Simulation summary

LAK on r2SCAN geometries predicts that an O atom (bonded to 2 Ga and 1 Zn; 3.86 Å from the defect) at interstitial H (charge -1; as a hydroxyl; nearest metals Ga at 2.4 Å, Ga at 2.4 Å, In at 2.8 Å, Ga at 2.9 Å and Ga at 3.0 Å) in amorphous phase of In-Ga-Zn-O with 1:2:1 cation stoichiometry (remark: such values missed their lab check; a learned potential made the glass; it may ionize in a larger cell; metals trap two of the electrons, and in HSE06 such forms are almost never as stable as charge +1; includes a lasting rearrangement of the glass) has a NQCC C_Q for ¹⁷O of 4.52 MHz.

DFT-r2SCAN gives Zr interstitial in hydrogenated amorphous silicon nitride (a-SiN:H, 20 at.% H) (most stable site in each amorphous cell, cell-averaged) (remark: not checked against measurements; the glass is a bond-switching model; the guest binds to a flaw of the glass in some cells) a (2+/0) defect level above the top of the valence band of 1.55 eV.

LAK on r2SCAN geometries predicts that a Ga atom (bonded to 5 O; to 4 O without the defect; 4.00 Å from the defect) at interstitial H (charge +1; as a hydroxyl; nearest metals Ga at 2.4 Å, Ga at 2.5 Å, Ga at 2.9 Å, In at 3.0 Å and Ga at 3.1 Å) in a-In-Ga-O (cation ratio In:Ga = 1:5) (remark: such values missed their lab check; a learned potential made the glass; includes a lasting rearrangement of the glass) has a ⁷¹Ga C_Q of -20.6 MHz.

DFT-PBEsol predicts that the band of the Hf-O stretch of O bonded to three Hf and Si (one mode per cell) at the reacting site after the step O-H* + Si(nPr)Cl3 → O-Si(nPr)Cl2* + HCl on (-111) facet of monoclinic HfO2 hydroxylated to 2.3 terminal and 2.3 bridging OH sites per nm² (slab model with a cell area of 1.3 nm²) (remark: not checked against measurements; the product may have lower forms; less sure, as it couples to atoms that were held; rough, from few k-points) has an integrated IR absorption intensity per cell, summed over both in-plane polarisations of 55 km/mol.

optB88-vdW//rev-vdW-DF2 gives the step H2O* → OH* + H* on hfac-precovered Ir(211) (1.6 hfac/nm²) (1.82 nm² cell, hfac: hexafluoroacetylacetonate) (remark: the same calculation in rev-vdW-DF2 missed its lab check on clean surfaces' barriers; the clean surface's cell may differ in width) a ΔE_a,app (covered − clean), with gas-phase reference states of -0.06 eV.

G0W0@ωB97X-D3(BJ)//ωB97X-D3(BJ) gives gaseous Pt(O2CH)2 (name: bis(formato)platinum) (remark: not checked against measurements) an E_B of occupied level 1 (numbered from the HOMO, degenerate levels grouped) of 9.6 eV, an E_B of occupied level 2 (numbered from the HOMO, degenerate levels grouped) of 9.6 eV, an E_B of occupied level 3 (numbered from the HOMO, degenerate levels grouped) of 10.0 eV, an E_B of occupied level 4 (numbered from the HOMO, degenerate levels grouped) of 10.6 eV, an E_B of occupied level 5 (numbered from the HOMO, degenerate levels grouped) of 12.0 eV and an E_B of occupied level 6 (numbered from the HOMO, degenerate levels grouped) of 12.2 eV.

DFT-HSE06 predicts that the point defect Ag(i) in tungsten trioxide (WO3) (P2_1/c, no. 14) (remark: a lower state may be missing; a charge may not be stable; this method missed its lab check on levels) has a full width at half maximum of the emission band at 300 K for electron capture at charge +2 of 0.64 eV.

rev-vdW-DF2//r2SCAN+rVV10 predicts that the reaction Sn* + F* + NH3(g) → Sn(NH2)* + HF(g) at a top Sn atom (originally bonded to 5 O and 1 F) on rutile SnO2(110) fluorinated to a coverage of 9.3 F atoms/nm² (in-plane supercell area: 1.29 nm2) (remark: not checked against measurements; a state may be metastable; sensitive to the slab's thickness) has a reaction energy of ligand uptake of 0.23 eV.

PBEsol on r2SCAN geometries predicts that Na diffusion by exchange with a vacancy in molybdenum monocarbide (MoC) (P-6m2, no. 187) (occupying the Mo lattice site, associated with a missing Mo atom) (remark: the same calculation in r2SCAN missed its lab check) has a diffusion activation energy at constant vacancy concentration of 2.40 eV.

harmonic transition-state theory on rev-vdW-DF2 predicts that the reaction SiH2F2* → SiH2F* + F* on Ni/Si-terminated NiSi(010) (axes b < a < c) (remark: this method missed its lab check on barriers; a bond is so stretched that an adsorbate may be little more than its pieces) has a log10 of the reverse rate constant in s⁻¹ at 300 °C, per site at unit coverages of 2.1.

PBEsol on HSE06 geometries gives Pd on Al's site in wurtzite AlN (P63mc) (charge +2, spin 1/2, about Cs symmetry, nucleus: Pd with 4 N at 1.96 to 2.00 Å, part of the defect and with the most spin) (remark: transition-metal guests' couplings missed their lab check; the orbital term is left out, and may be large) an axial term (A∥ − a)/2 of the hyperfine interaction with the palladium-105 nucleus of 26.4 MHz.

DFT-r2SCAN gives the 12 O atoms (those within 4 Å of the defect) at an O vacancy (charge 0; the missing O was bonded to 3 Ga and 1 Zn; nearest metals Ga at 1.4 Å, Ga at 1.8 Å, Zn at 2.6 Å, Ga at 2.8 Å and Ga at 3.5 Å) in a-Ga-Zn-O (cation ratio Ga:Zn = 5:1) (remark: not checked against measurements; a learned potential made the glass; includes a lasting rearrangement of the glass) an average initial-state O 1s core-level binding energy shift relative to the same atoms in the defect-free structure of -0.08 eV.

PBEsol on HSE06 geometries gives an N dangling bond (backed by two Si and one Al) (charge -1; 1.1 Å into the amorphous Si3N4 from the interface at the metal face (0001) of Al0.25Ga0.75N; nearest its centre are N at 0.0 Å, Si at 1.7 Å and Si at 1.7 Å) in a stack of Si3N4 on the polar faces of Al0.25Ga0.75N (remark: atoms' shifts narrowly missed their lab check; one small model of the interface) an initial-state N 1s BE shift due to the defect for the atom with the lower of 2 distinct values 3.5 Å from its center of -0.51 eV and a defect-induced initial-state N 1s binding-energy shift for one atom 3.5 Å from the defect center (higher-valued of 2 site types at that distance) of -0.37 eV.

HSE06 on r2SCAN geometries gives an O atom (bonded to 3 In and 1 Zn; 3.77 Å from the defect) at interstitial H (charge -1; as a hydroxyl; nearest metals Zn at 2.5 Å, Zn at 2.6 Å, Zn at 2.6 Å, Zn at 2.6 Å and In at 2.7 Å) in amorphous phase of In-Ga-Zn-O with 1:1:2 cation stoichiometry (remark: such values missed their lab check; a learned potential made the glass; it may ionize in a larger cell; metals trap two of the electrons, and in HSE06 such forms are almost never as stable as charge +1; includes a lasting rearrangement of the glass) a NQCC C_Q for ¹⁷O of 1.92 MHz.

r2SCAN+rVV10 gives bis(cyclopentadienyl)magnesium adsorbed on a bare Ti(0001) slab (coverage 0.84 per nm², reacted: split into MgC10H6 (on Ti) and 4 × H (on Ti), 4 C-H bonds opened) (remark: this method missed its lab check; the slab's magnetism is unchecked; the slab's magnetism is probably much exaggerated; other products may be lower) a reaction energy for chemisorption from the gas, with reaction at the surface (negative = exothermic) of -7.83 eV.

DD-PBE0 on HSE06 geometries gives the C(O)-Ti(Hf) complex in ordered Hf0.5Zr0.5O2 (Pc, no. 7) (polar orthorhombic phase, Hf and Zr in alternate (001) planes, charge +1, spin 1/2, on the O site with 2 Hf and 1 Zr at a mean 2.11 Å, about C1 symmetry, nucleus: O with 2 Hf at 2.12 to 2.24 Å and 2 Zr at 2.15 to 2.24 Å, 4.75 Å from the atom with the most spin) (remark: this charge is never the stable one) an isotropic ¹⁷O HFCC of -7.69 MHz, an axial component of the ¹⁷O hyperfine tensor, (A∥ − A_iso)/2 of -1.39 MHz, a ¹⁷O C_Q of -1.46 MHz and a N↑ − N↓ in the atom's Voronoi cell of 0.009 electrons.

r2SCAN+rVV10 gives the reaction Na-O + HF → Na-F + H-O of one molecule with one Na-O bond in Na2Si2O5 with an amorphous structure (at one 2.24 Å bond picked as typical, with the attacked Na bonded to 5 O, and the leaving O to 1 Si and 4 Na at angles of 96°, 99°, 101° and 170° to the bond, in the product) (remark: a learned potential made the glass; other bonds change too; the molecule falls apart with no barrier; the attacked bond doesn't fully break) an atoms-in-molecules (AIM) charge on the Na undergoing attack of 0.89 e, a Bader charge of the leaving oxygen of -1.54 e, a net atomic charge of the molecule's F from Bader analysis of -0.84 e and a QTAIM charge of the transferred H atom of 0.66 e.

rev-vdW-DF2 on r2SCAN+rVV10 geometries gives the reaction In-O + NH3 → In-NH2 + H-O of one molecule with one In-O bond in InGaZnO4 with an amorphous structure (one typical site: 2.19 Å bond, attacked In with 6 O neighbors, leaving O with 4 In neighbors, angles to the bond 108°, 112° and 139°) (remark: the same calculation in r2SCAN+rVV10 missed its lab check on reaction energies; a learned potential made the glass; other bonds change too; the search is unsure in glasses with a metal; the attacked bond doesn't fully break) an overall reaction energy from the free gas molecule and guest-free glass to the product (negative if downhill) of 2.01 eV.

RPBE//rev-vdW-DF2 predicts that the reaction Ru(C6H6)(chd)* → Ru(cyclo[CCHCHCHCHCH])(chd)* + H* on Al-terminated RuAl(100) precovered with 1.9 CH3CH(CH2)CH3 per nm² (1.61 nm² cell, chd: 1,3-cyclohexadiene) (remark: the barrier may be too low, as DFT didn't follow the whole path; it binds differently on the clean surface) has a ΔE_a,app (covered − clean), with gas-phase reference states of 0.12 eV.

RPBE on r2SCAN geometries gives Ta diffusion by exchange with a vacancy in ruthenium monosilicide (RuSi) (Pm-3m, no. 221) (Ru-substitutional, in a pair with V_Ru, rich limits at Δμ_i = 0 or zero vacancy formation energy, whichever is reached first, without other compounds) (remark: the same calculation in r2SCAN missed its lab check; an upper bound; diffusion in real samples may be far faster) a diffusion activation energy at the equilibrium vacancy concentration under Ru-rich conditions of 4.20 eV and a diffusion activation energy at the equilibrium vacancy concentration under Si-rich conditions of 3.73 eV.

DFT-r2SCAN gives an O atom (bonded to 1 In, 1 Ga and 2 Zn; 3.94 Å from the defect) at interstitial H (charge -1; as H on metal; nearest metals Ga at 1.7 Å, In at 1.9 Å, In at 2.3 Å, Zn at 3.2 Å and Ga at 3.5 Å) in amorphous phase of In-Ga-Zn-O with 3:1:2 cation stoichiometry (remark: such values missed their lab check; a learned potential made the glass; usually not the lowest form at this charge) a NQCC C_Q for ¹⁷O of -2.45 MHz and an electric field gradient asymmetry parameter of 0.48.

RPBE//r2SCAN+rVV10 predicts that the removal of one surface atom as SiCl4(g) on 4H-SiC(0001)–H (one H per topmost Si) after Cl substitution at 9.2 sites per nm² (in-plane supercell area: 0.98 nm2) (remark: not checked against measurements; a rebuilt layer, which a real surface needn't reach; an upper bound; on the hexagonally stacked one of this polytype's two terraces) has a removal energy at the easiest site found, with any ligands taken from the surface of 4.21 eV.

LC-ωPBE-D3(BJ)/SMD//B3LYP-D4 gives the aqueous cleavage of the Si-O bond of Si(OH)F2-OSi(OH)3 (a cluster model of SiO2) by HF with HCl (3 further explicit waters, etchant at 1 mol/L, its parts already together, associative path) (remark: this method missed its lab check) a Gibbs free energy of the reactant complex relative to the separated reactants at 25 °C of 18.1 kJ/mol, a G_rel of the 1st TS (forming Si–F bond, 25 °C, zero at separated reactants) of 40.4 kJ/mol, a G_rel of the 1st intermediate (adduct, T = 25 °C, referenced to separated reactants) of 18.3 kJ/mol, a ΔG of TS2 vs. separated reactants (H transfer, 25 °C) of 27.8 kJ/mol, a free energy of intermediate 2 (an adduct) with respect to the isolated reactants at 25 °C of 28.4 kJ/mol and a Gibbs energy ΔG of the Si–O bond-breaking transition state TS3 at 25 °C referenced to infinitely separated reactants of 38.2 kJ/mol.

LC-ωPBE-D3(BJ)/SMD//B3LYP-D4 gives the Si(OH)3-SiH2OH + CH3CO3H reaction (aqueous Si-Si oxidation, cluster model of Si) (1 M etchant, +3 explicit H2O, multi-step oxidation) (remark: this method missed its lab check) a Gibbs free energy of the reactant complex relative to the separated reactants at 25 °C of 13.8 kJ/mol, a G_rel of the 1st TS (forming Si–O bond, 25 °C, zero at separated reactants) of 84.5 kJ/mol, a Gibbs energy change on forming the intermediate (bond not yet broken) from the isolated reactants at 25 °C of 52.1 kJ/mol, a ΔG(isolated reactants → TS2) at 25 °C (Si-O forms while Si-Si and O-O break in TS2) of 84.0 kJ/mol and a Gibbs energy ΔG of the post-reactive complex relative to the reactants at infinite separation (25 °C) of -565.2 kJ/mol.

HSE06 on r2SCAN geometries gives an In atom (bonded to 5 O; to 4 O without the defect; 2.58 Å from the defect) at an O vacancy holding two H (charge +2; as one H on metal and a hydroxyl; the missing O was bonded to 1 In and 2 Ga; nearest metals Ga at 1.9 Å, In at 1.9 Å, Ga at 3.1 Å, Ga at 3.2 Å and Ga at 3.6 Å) in amorphous In-Ga-Zn oxide (In:Ga:Zn = 2:3:1) (remark: such values missed their lab check, which had only other elements; a learned potential made the glass; includes a lasting rearrangement of the glass) a ¹¹⁵In quadrupolar coupling constant C_Q of -238 MHz.

PBE0-D3(BJ)//ωB97X-D3(BJ) predicts that the gas-phase conversion of W(NH2)3F3 to W(NH2)4F2 via protonolysis by NH3 with release of HF (remark: the same calculation in ωB97M-V missed its lab check on transition metals' reaction enthalpies) has a Δ_rH(298 K) of 84.0 kJ/mol.

DFT-r2SCAN gives GaN, layered hexagonal, buckling suppressed by constraint, cation-site dopants Zn (8.33%) and Zr (8.33%) (wz (0001) in-plane lattice, ε_∥ = 0%, 1 SQS, Ga40Zn4Zr4N48) (remark: the same calculation in HSE06 missed its lab check) a calculated band-gap energy (counting any defect levels) of 1.91 eV.

DFT-HSE06 predicts that the point defect P(Ga) in zincblende gallium phosphide (F-43m, no. 216) (charge -1, spin 1/2, about C3v symmetry, nucleus: Ga with 4 P at 2.32 to 2.38 Å, 4.66 Å from the atom with the most spin, mean of 3 alike) has a N↑ − N↓ in the atom's Voronoi cell of 0.002 electrons and a d contribution to the site's PAW-sphere spin magnetisation of 0.001 electrons.

HSE06 on r2SCAN+rVV10 geometries predicts that polar orthorhombic (Pca21) ZrO2 with Ba on 6.25% of the cation sites and compensating vacancies on 3.12% of the O sites (uniform switching through the tetragonal structure, (111) film, ε_biax = 0%, one quasirandom Zr30Ba2O62 cell) (remark: not checked against measurements; the tetragonal structure is distorted; the reversed state isn't stable) has an energy barrier to the tetragonal phase of 26.5 meV per formula unit.

rev-vdW-DF2 predicts that subsurface interstitial O under the Ru(10-10) surface (the most weakly bound atom of an adsorbed layer of 10.1 O atoms/nm² (7 per cell), with the others left on the surface, most stable site 2.15 to 4.3 Å deep) (remark: metastable, as a structure with another adatom moved lies lower) has an O height above the topmost atoms of the clean surface of -2.97 Å, a shortest d(O–Ru) of 1.90 Å, a shortest distance from this oxygen atom to another oxygen atom of the layer of 4.45 Å and a Bader net atomic charge Q(O) of -0.92 e.

TASK gives N on O's site near the interface of amorphous HfO2 on amorphous In2O3 (2.3 Å into the amorphous In2O3 from interface 1) (remark: one site in one model; shallow levels aren't counted; includes a wider rearrangement of the stack) a stable defect charge at E_F − E_V = 0, with E_V that of a-In2O3 of 5 e and a stable charge q with the Fermi energy at the amorphous In2O3 conduction-band edge of -1 e.

DFT-r2SCAN gives cadmium sulfide (CdS) (F-43m, no. 216) (under [110] uniaxial tensile stress) a transverse strain perpendicular to the loading direction and to [001] at 15% tensile strain of 2.3 %, a transverse strain perpendicular to the loading direction and to [001] at 17.5% tensile strain of 2.5 %, a transverse strain perpendicular to the loading direction and to [001] at 20% tensile strain of 2.5 % and a transverse strain perpendicular to the loading direction and to [001] at 22.5% tensile strain of 1.6 %.